Simulation summary

Crystal; Symmetry; Case; Functional; Remark; Result
CdZn₂WAs₄; No. 121; -; GGA-PBEsol; without LO-TO splitting; highest zone-center phonon 273 cm-1
marcasite FeTe2; Pnnm; -; r²SCAN; without LO-TO splitting; highest zone-center phonon 269 cm-1
Pb₃SnSeS₃; No. 8; -; r2SCAN+rVV10; doubtful: the gap is so narrow that the bands may be inverted; electron effective mass 0.13 m_e
AcHgO₆I; No. 149; (0001) biaxial strain, ε = +1.5%; GGA-PBEsol; -; "lowest optical phonon at the zone centre (negative if imaginary) 21.26 cm⁻¹; mean electronic relative permittivity 4.325; long-wavelength refractive index (mean over directions) 2.080; birefringence (extraordinary less ordinary index) -0.183"